[PBEsol on HSE06 geometries] cubic Y₂O₃ (space group Ia3̄), Zr-for-Y substitution next to an Al-for-Y substitution, charge 0, spin 1/2, on the Y site with 6 O at a mean 2.28 Å and the Y site with 6 O at a mean 2.28 Å, about C1 symmetry, nucleus: O with 4 Y at 2.23 to 2.29 Å, 2.27 Å from the atom with the most spin: isotropic ¹⁷O HFCC = -12.6 MHz, anisotropic ¹⁷O hyperfine coupling constant b (A∥ = a + 2b) = -2.84 MHz, quadrupolar coupling constant χ of oxygen-17 = -0.79 MHz, net unpaired spin inside the atomic Voronoi polyhedron = 0.057 electrons
[HSE06] HfZrO4 (space group Pc), Mn on Hf's site, polar orthorhombic phase, Hf and Zr in alternate (001) planes, charge -1, spin 2, about C1 symmetry, nucleus: O with 2 Zr at 2.07 to 2.17 Å, 1 Hf at 2.15 Å and 1 Mn at 2.44 Å, 2.44 Å from the atom with the most spin: isotropic ¹⁷O HFCC = -6.50 MHz, anisotropic ¹⁷O hyperfine coupling constant b (A∥ = a + 2b) = -1.71 MHz, quadrupolar coupling constant χ of oxygen-17 = -1.63 MHz, quadrupolar asymmetry parameter ηQ = 0.77, net unpaired spin inside the atomic Voronoi polyhedron = 0.036 electrons, s-orbital spin population in the atom's PAW sphere = 0.003 electrons
[HSE06] zircon (ZrSiO₄), H interstitial next to an Al-for-Si substitution, charge +1, spin 1/2, about C1 symmetry, nucleus: O with 1 Al at 1.81 Å and 2 Zr at 2.23 to 2.34 Å, with the most spin: isotropic ¹⁷O HFCC = -48.4 MHz, anisotropic ¹⁷O hyperfine coupling constant b (A∥ = a + 2b) = -125 MHz, quadrupolar coupling constant χ of oxygen-17 = -14.5 MHz, quadrupolar asymmetry parameter ηQ = 0.17, net unpaired spin inside the atomic Voronoi polyhedron = 0.841 electrons, s-orbital spin population in the atom's PAW sphere = 0.012 electrons
[r²SCAN on HSE06 geometries] α-Al₂O₃, Zr-for-Al substitution next to a Cl-for-O substitution, charge 0, spin 1, about C1 symmetry, nucleus: O with 3 Al at 1.82 to 1.95 Å and 1 Zr at 2.31 Å, 2.31 Å from the atom with the most spin (remark: the ground state is unsure; in a test radical the isotropic part was over 25% off the all-electron value): isotropic ¹⁷O HFCC = -10.9 MHz, anisotropic ¹⁷O hyperfine coupling constant b (A∥ = a + 2b) = -1.52 MHz
[r²SCAN on HSE06 geometries] HfO2 (space group Pca21), F on O's site next to Ti on Hf's site, charge 0, spin 1/2, on the O site with 3 Hf at a mean 2.10 Å, about C1 symmetry, nucleus: O with 2 Hf at 2.01 to 2.09 Å and 1 Ti at 2.12 Å, 2.12 Å from the atom with the most spin (remark: the electron may be partly the host's own; in a test radical the isotropic part was over 25% off the all-electron value): isotropic ¹⁷O HFCC = 0.00 MHz, anisotropic ¹⁷O hyperfine coupling constant b (A∥ = a + 2b) = -1.92 MHz
[PBEsol on HSE06 geometries] beta-Ga₂O₃, Li-for-Ga substitution next to an Al-for-Ga substitution, charge +1, spin 3/2, on the Ga site with 4 O at a mean 1.84 Å and the Ga site with 6 O at a mean 2.00 Å, about C1 symmetry, nucleus: O with 2 Ga at 1.89 to 2.01 Å and 1 Li at 1.93 Å, 3.05 Å from the atom with the most spin (remark: the ground state is unsure): isotropic ¹⁷O HFCC = -10.8 MHz, anisotropic ¹⁷O hyperfine coupling constant b (A∥ = a + 2b) = -32.0 MHz, quadrupolar coupling constant χ of oxygen-17 = -7.92 MHz, net unpaired spin inside the atomic Voronoi polyhedron = 0.639 electrons
[DD-PBE0 on HSE06 geometries] α-quartz SiO₂ (space group P3₂21), K interstitial next to a C-for-O substitution, charge +1, spin 1, about C1 symmetry, nucleus: O with 2 Si at 1.62 to 1.63 Å and 1 K at 3.21 Å, 2.74 Å from the atom with the most spin: isotropic ¹⁷O HFCC = -12.5 MHz, anisotropic ¹⁷O hyperfine coupling constant b (A∥ = a + 2b) = -1.58 MHz, quadrupolar coupling constant χ of oxygen-17 = -5.36 MHz, net unpaired spin inside the atomic Voronoi polyhedron = 0.026 electrons
[PBEsol on HSE06 geometries] HfSiO₄ (space group I4₁/amd), Si-on-Hf antisite next to a La-for-Hf substitution, charge -2, spin 1/2, about C1 symmetry, nucleus: O with 1 Si at 1.59 Å and 1 Hf at 2.09 Å, 2.66 Å from the atom with the most spin: isotropic ¹⁷O HFCC = -79.1 MHz, anisotropic ¹⁷O hyperfine coupling constant b (A∥ = a + 2b) = -6.46 MHz, quadrupolar coupling constant χ of oxygen-17 = -2.37 MHz, net unpaired spin inside the atomic Voronoi polyhedron = 0.065 electrons
[r²SCAN on HSE06 geometries] rutile GeO₂ (space group P4₂/mnm), Ge vacancy next to a Si-for-Ge substitution, charge -2, spin 1, about C1 symmetry, nucleus: O with 1 Si at 1.80 Å and 2 Ge at 1.90 to 1.96 Å, 6.33 Å from the atom with the most spin (remark: in a test radical the isotropic part was over 25% off the all-electron value): isotropic ¹⁷O HFCC = -15.9 MHz, anisotropic ¹⁷O hyperfine coupling constant b (A∥ = a + 2b) = -11.6 MHz
[PBEsol on HSE06 geometries] monoclinic ZrO₂ (space group P2₁/c), Ca-for-Zr substitution next to a C-for-O substitution, charge -1, spin 1/2, on the O site with 3 Zr at a mean 2.09 Å, about C1 symmetry, nucleus: O with 4 Zr at 2.12 to 2.27 Å, 2.7 Å from the atom with the most spin: isotropic ¹⁷O HFCC = -5.15 MHz, anisotropic ¹⁷O hyperfine coupling constant b (A∥ = a + 2b) = -2.10 MHz, quadrupolar coupling constant χ of oxygen-17 = -0.78 MHz, net unpaired spin inside the atomic Voronoi polyhedron = 0.015 electrons
[DD-PBE0 on HSE06 geometries] rutile TiO₂, Pt-for-Ti substitution, charge -1, spin 1/2, about D2h symmetry, nucleus: O with 3 Ti at 1.95 Å, 4.55 Å from the atom with the most spin, mean of 2 alike: isotropic ¹⁷O HFCC = -1.38 MHz, anisotropic ¹⁷O hyperfine coupling constant b (A∥ = a + 2b) = -1.17 MHz, quadrupolar coupling constant χ of oxygen-17 = 1.28 MHz, net unpaired spin inside the atomic Voronoi polyhedron = 0.007 electrons
[DD-PBE0 on HSE06 geometries] MgO (space group Fm-3m), B on Mg's site next to Ga on Mg's site, charge +1, spin 1/2, about Cs symmetry, nucleus: O with 6 Mg at 2.09 to 2.12 Å, 2.99 Å from the atom with the most spin (remark: this charge is never the stable one): isotropic ¹⁷O HFCC = -6.04 MHz, anisotropic ¹⁷O hyperfine coupling constant b (A∥ = a + 2b) = -0.35 MHz, quadrupolar coupling constant χ of oxygen-17 = 0.45 MHz, net unpaired spin inside the atomic Voronoi polyhedron = 0.002 electrons
[r²SCAN on HSE06 geometries] wurtzite ZnO, Pt-for-Zn substitution, charge -1, spin 1/2, about Cs symmetry, nucleus: O with 4 Zn at 1.94 to 1.99 Å, 3.18 Å from the atom with the most spin (remark: in a test radical the isotropic part was over 25% off the all-electron value): isotropic ¹⁷O HFCC = -11.0 MHz, anisotropic ¹⁷O hyperfine coupling constant b (A∥ = a + 2b) = -1.66 MHz
[PBEsol on HSE06 geometries] tetragonal SrTiO3 (space group I4/mcm), F on O's site next to Mg on Ti's site, charge 0, spin 1/2, on the O site with 4 Sr and 2 Ti at a mean 2.49 Å, about C1 symmetry, nucleus: O with 1 Ti at 1.84 Å, 1 Mg at 2.01 Å and 4 Sr at 2.72 to 2.85 Å, 2.78 Å from the atom with the most spin (remark: this charge is never the stable one; some of the distortion may be the host's own): isotropic ¹⁷O HFCC = -5.50 MHz, anisotropic ¹⁷O hyperfine coupling constant b (A∥ = a + 2b) = -10.2 MHz, quadrupolar coupling constant χ of oxygen-17 = -1.40 MHz, net unpaired spin inside the atomic Voronoi polyhedron = 0.065 electrons
[r²SCAN on HSE06 geometries] rutile SnO₂ (space group P4₂/mnm), Nb-for-Sn substitution next to a Ga-for-Sn substitution, charge +1, spin 1/2, about Cs symmetry, nucleus: O with 1 Ga at 2.17 Å and 2 Sn at 2.19 to 2.21 Å, with the most spin (remark: in a test radical the isotropic part was over 25% off the all-electron value): isotropic ¹⁷O HFCC = -86.6 MHz, anisotropic ¹⁷O hyperfine coupling constant b (A∥ = a + 2b) = -108 MHz
[HSE06] Si₂N₂O (space group Cmc2₁), F-for-O substitution next to a B-for-Si substitution, charge -1, spin 1/2, about C1 symmetry, nucleus: O with 2 Si at 1.61 to 1.63 Å, 4.08 Å from the atom with the most spin (remark: this charge is never the stable one): isotropic ¹⁷O HFCC = -11.9 MHz, anisotropic ¹⁷O hyperfine coupling constant b (A∥ = a + 2b) = -0.65 MHz, quadrupolar coupling constant χ of oxygen-17 = -5.35 MHz, quadrupolar asymmetry parameter ηQ = 0.10, net unpaired spin inside the atomic Voronoi polyhedron = 0.006 electrons, s-orbital spin population in the atom's PAW sphere = 0.001 electrons
[HSE06] hexagonal La₂O₃, N-for-O substitution next to a Ge-for-La substitution, charge +3, spin 1/2, on the O site with 4 La at a mean 2.39 Å, about C1 symmetry, nucleus: O with 1 N at 1.35 Å and 5 La at 2.76 to 3.17 Å, 1.35 Å from the atom with the most spin: isotropic ¹⁷O HFCC = -29.8 MHz, anisotropic ¹⁷O hyperfine coupling constant b (A∥ = a + 2b) = -52.0 MHz, quadrupolar coupling constant χ of oxygen-17 = -11.2 MHz, quadrupolar asymmetry parameter ηQ = 0.80, net unpaired spin inside the atomic Voronoi polyhedron = 0.298 electrons, s-orbital spin population in the atom's PAW sphere = 0.005 electrons
[PBEsol on HSE06 geometries] InGaZnO₄ (space group P2/m), W-for-In substitution, Ga and Zn ordered in rows, charge +1, spin 1, on the In site with 6 O at a mean 2.19 Å, about C2h symmetry, nucleus: O with 1 Ga at 1.95 Å and 3 In at 2.20 to 2.24 Å, 3.99 Å from the atom with the most spin, mean of 2 alike (remark: sensitive to the k-mesh): isotropic ¹⁷O HFCC = -9.09 MHz, anisotropic ¹⁷O hyperfine coupling constant b (A∥ = a + 2b) = 0.57 MHz, quadrupolar coupling constant χ of oxygen-17 = -1.65 MHz, net unpaired spin inside the atomic Voronoi polyhedron = 0.016 electrons